| compound | space group | theory | result |
|---|---|---|---|
| orthorhombic Sr₆GaGe | Pmm2, orthorhombic | DFT (r2SCAN) | E_form -0.22 eV atom⁻¹ |
| Cu2Si3P5 | C2 | DFT-PBEsol | direction-averaged CLTE (PBEsol, full QHA, T = 300 K) 4.8 ppm/K; PBEsol percentage of the other modes' thermal expansion cancelled at 300 K by phonons that stiffen on expansion 19 % |
| tetragonal lithium tetrafluoroborate | I4̄, tetragonal | r2SCAN, of the electrons alone, at long wavelengths | refr. index 1.247; optical birefringence 0.002 |
| hexagonal LiMnP₂ | P6₃/mmc, hexagonal | DFT (r2SCAN) | ρ 3.79 g/cm³; energy above the convex hull of competing phases 234 meV per atom; E_coh per atom 3.28 eV atom⁻¹ |